Calculated properties

Rb2PaUTe4 (P2/m) was studied in r2SCAN+rVV10, where its avg. Bader vol. (Rb) equals 29.5 Å^3, its avg. Bader vol. (Pa) equals 24.8 Å^3, its avg. Bader vol. (U) equals 24.8 Å^3 and its avg. Bader vol. (Te) equals 48.2 Å^3.
Within r2SCAN, Ca4AgAu3 (Pmm2) is found to have an avg. Bader vol. (Ca) of 15.0 Å^3, an avg. Bader vol. (Ag) of 34.4 Å^3 and an avg. Bader vol. (Au) of 36.6 Å^3.
Within r2SCAN, RaTa2O6 (Pbam) is found to have an avg. Bader vol. (Ra) of 26.0 Å^3, an avg. Bader vol. (Ta) of 9.3 Å^3 and an avg. Bader vol. (O) of 13.9 Å^3.
Within r2SCAN, Ti2MoCo6Ni3 (R3m) is found to have an avg. Bader vol. (Ti) of 8.8 Å^3, an avg. Bader vol. (Mo) of 12.9 Å^3, an avg. Bader vol. (Co) of 11.6 Å^3 and an avg. Bader vol. (Ni) of 12.1 Å^3.
Within r2SCAN, Zr4C2BiSb (P-6m2) is found to have an avg. Bader vol. (Zr) of 14.1 Å^3, an avg. Bader vol. (C) of 15.6 Å^3, an avg. Bader vol. (Bi) of 30.8 Å^3 and an avg. Bader vol. (Sb) of 28.9 Å^3.
Within r2SCAN+U, potassium trichloronickelate(II) (P6_3cm) is found to have an avg. Bader vol. (K) of 22.3 Å^3, an avg. Bader vol. (Ni) of 10.0 Å^3 and an avg. Bader vol. (Cl) of 29.5 Å^3.
YNbPd2Sn2 (Pmn2_1) was studied in r2SCAN, where its avg. Bader vol. (Y) equals 15.7 Å^3, its avg. Bader vol. (Nb) equals 16.8 Å^3, its avg. Bader vol. (Pd) equals 23.1 Å^3 and its avg. Bader vol. (Sn) equals 26.0 Å^3.
EuCmV2O8 (I-4m2) was studied in r2SCAN, where its avg. Bader vol. (Eu) equals 14.7 Å^3, its average QTAIM atomic volume of Cm equals 16.3 Å^3, its avg. Bader vol. (V) equals 7.5 Å^3 and its avg. Bader vol. (O) equals 15.4 Å^3.
Within r2SCAN, YAgSnS3 (Pnma) is found to have an avg. Bader vol. (Ag) of 19.3 Å^3, an avg. Bader vol. (Y) of 14.5 Å^3, an avg. Bader vol. (Sn) of 24.3 Å^3 and an avg. Bader vol. (S) of 28.9 Å^3.
Within r2SCAN, LaRuIr2Ga4 (R-3m) is found to have an avg. Bader vol. (La) of 22.7 Å^3, an avg. Bader vol. (Ru) of 15.6 Å^3, an avg. Bader vol. (Ir) of 22.7 Å^3 and an avg. Bader vol. (Ga) of 13.6 Å^3.
Sc2Pt5Au (Pbam) was studied in r2SCAN, where its avg. Bader vol. (Sc) equals 9.3 Å^3, its avg. Bader vol. (Pt) equals 18.3 Å^3 and its avg. Bader vol. (Au) equals 18.2 Å^3.
Within r2SCAN, MgPtCu4 (F-43m) is found to have an avg. Bader vol. (Mg) of 5.5 Å^3, an avg. Bader vol. (Pt) of 22.5 Å^3 and an avg. Bader vol. (Cu) of 12.6 Å^3.
Y7CoI12 (R-3) was studied in r2SCAN+rVV10, where its avg. Bader vol. (Y) equals 17.3 Å^3, its avg. Bader vol. (Co) equals 34.5 Å^3 and its avg. Bader vol. (I) equals 47.4 Å^3.
thenardite (Na2SO4) (Fddd) was studied in r2SCAN, where its avg. Bader vol. (Na) equals 8.6 Å^3, its avg. Bader vol. (S) equals 3.4 Å^3 and its avg. Bader vol. (O) equals 16.6 Å^3.
VPt12Al3 (P4/mmm) was studied in r2SCAN, where its avg. Bader vol. (V) equals 9.0 Å^3, its avg. Bader vol. (Pt) equals 17.6 Å^3 and its avg. Bader vol. (Al) equals 5.2 Å^3.
Within r2SCAN, Co6AgP4 (P-6m2) is found to have an avg. Bader vol. (Co) of 9.7 Å^3, an avg. Bader vol. (Ag) of 14.2 Å^3 and an avg. Bader vol. (P) of 12.7 Å^3.